DFT results

- β-N₄Si₃, Fe dopant on a Si site (FeSi), charge -2, spin 2, about Cs symmetry, nucleus: Si with 4 N at 1.65 to 1.75 Å, 3.08 Å from the atom with the most spin: DD-PBE0 on HSE06 geometries Voronoi spin population of the atom 0.011 electrons
- 4H-CSi (P6₃mc, no. 186), P-N pair (PC–NC), 4H polytype, charge +1, spin 1/2, on the hexagonal site of C and the hexagonal site of C, about C1 symmetry, nucleus: Si with 3 C at 1.86 to 1.87 Å and 1 N at 1.88 Å, 3.14 Å from the atom with the most spin: PBEsol on HSE06 geometries (remark: sensitive to the k-mesh) Voronoi spin population of the atom 0.024 electrons
- diamond cubic Si, substitutional Re (ReSi), charge 0, spin 1/2, about D2d symmetry, nucleus: Si with 4 Si at 2.35 to 2.37 Å, 3.86 Å from the atom with the most spin, mean of 4 alike: r2SCAN on HSE06 geometries (remark: a mean over unlike nuclei or directions) Voronoi spin population of the atom 0.009 electrons
- HfO2 (Pca21), C on O's site, charge +3, spin 1/2, on the O site with 4 Hf at a mean 2.18 Å, about C1 symmetry, nucleus: Hf with 7 O at 2.02 to 2.28 Å, 3.21 Å from the atom with the most spin: r2SCAN on HSE06 geometries (remark: the electron may be partly the host's own) Voronoi spin population of the atom 0.012 electrons
- α-quartz O₂Si, Cu dopant on a Si site (CuSi), charge -2, spin 1/2, about C2 symmetry, nucleus: Cu with 4 O at 1.87 to 1.93 Å, part of the defect and with the most spin: hybrid DFT (HSE06) Voronoi spin population of the atom 0.822 electrons, atomic s spin population ρs (PAW sphere) 0.008 electrons, spin-up minus spin-down p occupation in the atom's PAW sphere 0.006 electrons, atomic d spin population ρd (PAW sphere) 0.801 electrons